compound	space group	method	plasma frequency [eV]	rms Fermi velocity [×10⁵ m/s]	resistivity times mean free path [×10⁻¹⁶ Ω m²]	lowest plasma frequency [eV]	highest plasma frequency [eV]	resistivity times mean free path along best axis [×10⁻¹⁶ Ω m²]
Ni6PdPt5	Immm	r²SCAN	6.19	4.23	6.70	5.84	6.38	6.44
Y8Si11	Imm2	r²SCAN	2.61	3.81	29.5	1.86	3.36	18.2